Relaxed structures from a DFT study of SiH2I2 adsorbed on Ru/Si-terminated CsCl-type RuSi(110) precovered with 5.1 I per nm²

They can include metastable forms and reference structures, such as a clean host or a free molecule. Learned potentials proposed many of the starting structures, and made any amorphous part.

A slab (H2I7Ru32Si33), relaxed in rev-vdW-DF2 with the first 32 atoms held:
74
Lattice="10.1525 0 0 -3.3842 9.5719 0 0 0 27.5" pbc="T T F"
Ru 0.846 1.196 6
Si 3.384 1.196 6
Ru 5.922 1.196 6
Si 8.46 1.196 6
Si 0 3.59 6
Ru 2.538 3.59 6
Si 5.076 3.59 6
Ru 7.614 3.59 6
Ru -0.846 5.982 6
Si 1.692 5.982 6
Ru 4.23 5.982 6
Si 6.768 5.982 6
Si -1.692 8.375 6
Ru 0.846 8.375 6
Si 3.384 8.375 6
Ru 5.922 8.375 6
Si 0 0 8.072
Ru 2.538 0 8.072
Si 5.076 0 8.072
Ru 7.614 0 8.072
Ru -0.846 2.393 8.072
Si 1.692 2.393 8.072
Ru 4.23 2.393 8.072
Si 6.768 2.393 8.072
Si -1.692 4.786 8.072
Ru 0.846 4.786 8.072
Si 3.384 4.786 8.072
Ru 5.922 4.786 8.072
Ru -2.538 7.179 8.072
Si 0 7.179 8.072
Ru 2.538 7.179 8.072
Si 5.076 7.179 8.072
Ru 0.831 1.208 10.135
Ru 5.949 1.18 10.108
Si 0.002 3.594 10.149
Ru 2.51 3.595 10.117
Ru 7.656 3.563 10.125
Ru -0.859 5.987 10.131
Ru 4.233 5.977 10.088
Ru 0.853 8.367 10.122
Ru 5.928 8.376 10.128
Si 3.402 1.182 10.186
Si 8.458 1.166 10.165
Si 5.074 3.591 10.152
Si 1.704 5.987 10.16
Si 6.76 5.989 10.185
Si -1.686 8.388 10.209
Si 3.382 8.369 10.207
Ru 4.256 2.446 12.126
Ru 5.878 4.768 12.118
Si 0.033 0.049 12.238
Ru 2.544 0.031 12.18
Ru 7.625 0.007 12.226
Si 1.764 2.369 12.206
Si 6.816 2.374 12.198
Ru 0.784 4.781 12.221
Si 8.38 4.839 12.175
Ru 2.517 7.133 12.155
Si 5.049 7.149 12.191
Si -0.025 7.178 12.216
Ru 7.59 7.208 12.224
Ru -0.835 2.407 12.29
Si 3.337 4.784 12.312
Si 1.712 9.562 12.313
H 0.818 4.979 13.94
H 9.155 2.102 13.951
Si 0.016 3.524 14.259
I 5.534 3.23 14.507
I 0.338 9.145 14.702
I 3.097 6.214 14.787
I 7.701 0.121 14.914
I 7.153 7.526 14.854
I 1.701 2.424 15.713
I -1.426 4.512 16.023

A slab (H2I7Ru32Si33), relaxed in rev-vdW-DF2 with the first 32 atoms held:
74
Lattice="10.1525 0 0 -3.3842 9.5719 0 0 0 27.5" pbc="T T F"
Ru 0.846 1.196 6
Si 3.384 1.196 6
Ru 5.922 1.196 6
Si 8.46 1.196 6
Si 0 3.59 6
Ru 2.538 3.59 6
Si 5.076 3.59 6
Ru 7.614 3.59 6
Ru -0.846 5.982 6
Si 1.692 5.982 6
Ru 4.23 5.982 6
Si 6.768 5.982 6
Si -1.692 8.375 6
Ru 0.846 8.375 6
Si 3.384 8.375 6
Ru 5.922 8.375 6
Si 0 0 8.072
Ru 2.538 0 8.072
Si 5.076 0 8.072
Ru 7.614 0 8.072
Ru -0.846 2.393 8.072
Si 1.692 2.393 8.072
Ru 4.23 2.393 8.072
Si 6.768 2.393 8.072
Si -1.692 4.786 8.072
Ru 0.846 4.786 8.072
Si 3.384 4.786 8.072
Ru 5.922 4.786 8.072
Ru -2.538 7.179 8.072
Si 0 7.179 8.072
Ru 2.538 7.179 8.072
Si 5.076 7.179 8.072
Ru 0.855 1.205 10.095
Ru 5.907 1.199 10.11
Si 8.457 1.199 10.143
Ru 2.523 3.601 10.148
Ru 7.59 3.61 10.101
Ru -0.823 5.963 10.125
Ru 4.229 5.975 10.136
Ru 0.876 8.35 10.113
Ru 5.932 8.361 10.083
Si 3.393 1.197 10.194
Si 0.005 3.596 10.2
Si 5.059 3.591 10.22
Si 1.701 5.972 10.233
Si 6.763 5.987 10.196
Si -1.68 8.368 10.156
Si 3.388 8.371 10.194
Ru 7.642 0.038 12.113
Ru 9.241 2.38 12.128
Ru -2.524 7.229 12.144
Ru -0.873 9.543 12.129
Si 0.005 0 12.16
Si 1.671 2.373 12.216
Ru 4.191 2.385 12.203
Si 6.738 2.422 12.155
Ru 5.935 4.812 12.224
Si 8.432 4.777 12.177
Si 0.06 7.182 12.199
Ru 2.576 7.199 12.236
Si 5.108 7.214 12.223
Ru 0.808 4.775 12.271
Si 3.371 4.768 12.258
Si 1.694 9.555 12.294
I 8.888 1.006 14.574
I -1.337 8.177 14.582
I 4.87 1.412 14.753
H 1.819 2.014 14.841
I 6.214 4.988 14.91
I 3.082 7.296 14.902
I 0.223 4.755 15.034
H 3.334 4.037 15.261
Si 2.14 3.235 15.625
I 2.054 2.753 18.019

A slab (H2I7Ru32Si33), relaxed in rev-vdW-DF2 with the first 32 atoms held:
74
Lattice="10.1525 0 0 -3.3842 9.5719 0 0 0 27.5" pbc="T T F"
Ru 0.846 1.196 6
Si 3.384 1.196 6
Ru 5.922 1.196 6
Si 8.46 1.196 6
Si 0 3.59 6
Ru 2.538 3.59 6
Si 5.076 3.59 6
Ru 7.614 3.59 6
Ru -0.846 5.982 6
Si 1.692 5.982 6
Ru 4.23 5.982 6
Si 6.768 5.982 6
Si -1.692 8.375 6
Ru 0.846 8.375 6
Si 3.384 8.375 6
Ru 5.922 8.375 6
Si 0 0 8.072
Ru 2.538 0 8.072
Si 5.076 0 8.072
Ru 7.614 0 8.072
Ru -0.846 2.393 8.072
Si 1.692 2.393 8.072
Ru 4.23 2.393 8.072
Si 6.768 2.393 8.072
Si -1.692 4.786 8.072
Ru 0.846 4.786 8.072
Si 3.384 4.786 8.072
Ru 5.922 4.786 8.072
Ru -2.538 7.179 8.072
Si 0 7.179 8.072
Ru 2.538 7.179 8.072
Si 5.076 7.179 8.072
Ru 0.854 1.188 10.096
Ru 5.913 1.202 10.097
Ru 2.534 3.596 10.115
Ru 7.611 3.594 10.1
Ru -0.829 5.978 10.124
Ru 4.225 5.984 10.115
Ru 0.852 8.362 10.119
Ru 5.936 8.372 10.096
Si 3.378 1.194 10.17
Si 8.463 1.195 10.156
Si 0.009 3.586 10.188
Si 5.065 3.599 10.196
Si 1.692 5.984 10.228
Si 6.766 5.989 10.173
Si -1.685 8.368 10.212
Si 3.392 8.367 10.185
Ru 7.655 0.036 12.122
Ru 9.292 2.336 12.131
Ru 2.548 0.054 12.175
Ru 4.176 2.35 12.166
Si 1.636 2.407 12.228
Si 6.683 2.451 12.188
Si -1.644 4.747 12.195
Ru 0.826 4.772 12.21
Si 3.411 4.768 12.231
Ru 5.943 4.847 12.165
Ru 7.563 7.15 12.178
Ru 2.537 7.217 12.199
Si -3.34 9.535 12.207
Si 1.737 9.544 12.186
Si -0.015 7.19 12.258
Si 5.04 7.223 12.271
I 7.929 1.6 14.543
I 3.808 0.938 14.579
I 7.2 5.649 14.567
I 3.467 7.22 14.809
I 1.086 4.046 14.856
I -3.21 9.368 16.805
I 0.063 7.037 17.047
H 3.048 0.508 18.132
Si -1.189 8.861 18.109
H -1.591 8.455 19.481

A slab (H2I7Ru32Si33), relaxed in rev-vdW-DF2 with the first 32 atoms held:
74
Lattice="10.1525 0 0 -3.3842 9.5719 0 0 0 27.5" pbc="T T F"
Ru 0.846 1.196 6
Si 3.384 1.196 6
Ru 5.922 1.196 6
Si 8.46 1.196 6
Si 0 3.59 6
Ru 2.538 3.59 6
Si 5.076 3.59 6
Ru 7.614 3.59 6
Ru -0.846 5.982 6
Si 1.692 5.982 6
Ru 4.23 5.982 6
Si 6.768 5.982 6
Si -1.692 8.375 6
Ru 0.846 8.375 6
Si 3.384 8.375 6
Ru 5.922 8.375 6
Si 0 0 8.072
Ru 2.538 0 8.072
Si 5.076 0 8.072
Ru 7.614 0 8.072
Ru -0.846 2.393 8.072
Si 1.692 2.393 8.072
Ru 4.23 2.393 8.072
Si 6.768 2.393 8.072
Si -1.692 4.786 8.072
Ru 0.846 4.786 8.072
Si 3.384 4.786 8.072
Ru 5.922 4.786 8.072
Ru -2.538 7.179 8.072
Si 0 7.179 8.072
Ru 2.538 7.179 8.072
Si 5.076 7.179 8.072
Ru 0.843 1.206 10.138
Ru 5.925 1.194 10.131
Si 0.003 3.586 10.145
Ru 2.528 3.59 10.138
Ru 7.641 3.562 10.097
Ru -0.812 5.966 10.098
Ru 4.202 5.997 10.111
Si 6.762 5.987 10.136
Ru 0.849 8.374 10.131
Ru 5.899 8.397 10.11
Si 3.394 1.19 10.223
Si 8.444 1.188 10.174
Si 5.077 3.58 10.183
Si 1.694 6 10.174
Si -1.683 8.377 10.183
Si 3.367 8.388 10.212
Ru 5.967 4.807 12.091
Si 8.434 4.804 12.122
Ru 7.609 7.13 12.091
Si 0.008 0.013 12.208
Ru 7.64 0.048 12.224
Si 1.761 2.346 12.232
Ru 4.248 2.439 12.203
Si 3.373 4.775 12.208
Ru 2.5 7.137 12.223
Si 4.994 7.237 12.201
Ru -0.882 9.54 12.203
Si 1.706 9.563 12.208
Ru -0.85 2.433 12.251
Si 6.776 2.443 12.339
Ru 0.805 4.773 12.254
Si -0.045 7.155 12.337
H 9.219 2.152 13.948
H 1.039 4.948 13.949
Si 0.039 3.559 14.255
I 6.171 6.408 14.419
I 5.195 2.497 14.777
I -0.614 8.622 14.775
I 8.1 0.127 14.925
I 2.586 6.666 14.922
I 1.626 2.427 15.786
I -1.421 4.587 15.99

A slab (H2I7Ru32Si33), relaxed in rev-vdW-DF2 with the first 32 atoms held:
74
Lattice="10.1525 0 0 -3.3842 9.5719 0 0 0 27.5" pbc="T T F"
Ru 0.846 1.196 6
Si 3.384 1.196 6
Ru 5.922 1.196 6
Si 8.46 1.196 6
Si 0 3.59 6
Ru 2.538 3.59 6
Si 5.076 3.59 6
Ru 7.614 3.59 6
Ru -0.846 5.982 6
Si 1.692 5.982 6
Ru 4.23 5.982 6
Si 6.768 5.982 6
Si -1.692 8.375 6
Ru 0.846 8.375 6
Si 3.384 8.375 6
Ru 5.922 8.375 6
Si 0 0 8.072
Ru 2.538 0 8.072
Si 5.076 0 8.072
Ru 7.614 0 8.072
Ru -0.846 2.393 8.072
Si 1.692 2.393 8.072
Ru 4.23 2.393 8.072
Si 6.768 2.393 8.072
Si -1.692 4.786 8.072
Ru 0.846 4.786 8.072
Si 3.384 4.786 8.072
Ru 5.922 4.786 8.072
Ru -2.538 7.179 8.072
Si 0 7.179 8.072
Ru 2.538 7.179 8.072
Si 5.076 7.179 8.072
Ru 0.838 1.198 10.115
Ru 5.937 1.196 10.119
Ru 2.549 3.585 10.096
Ru 7.624 3.575 10.124
Ru -0.852 5.984 10.1
Ru 4.238 5.971 10.096
Ru 0.838 8.383 10.097
Ru 5.92 8.38 10.115
Si 3.384 1.203 10.17
Si 8.459 1.196 10.228
Si 0.006 3.583 10.188
Si 5.086 3.585 10.211
Si 1.694 5.98 10.156
Si 6.761 5.982 10.173
Si -1.705 8.383 10.196
Si 3.395 8.371 10.184
Ru 0.895 4.819 12.131
Ru 2.518 7.128 12.122
Ru 2.561 0.065 12.165
Ru -0.84 2.417 12.21
Si 1.66 2.441 12.226
Ru 4.183 2.365 12.175
Si -1.639 4.754 12.195
Si 3.433 4.757 12.207
Ru 5.933 4.844 12.178
Ru 7.563 7.138 12.165
Si -0.083 7.24 12.188
Si 1.733 9.539 12.186
Si -3.359 9.553 12.231
Ru 4.194 9.561 12.199
Si 6.752 2.403 12.257
Si 5.022 7.198 12.27
I 1.134 6.351 14.542
I 3.766 0.884 14.579
I 7.224 5.687 14.568
I 4.501 8.684 14.81
I -0.076 2.416 14.858
I 3.634 4.699 16.813
I 6.914 2.376 17.049
H 3.903 1.735 18.105
Si 4.771 2.943 18.104
H 5.013 3.439 19.483
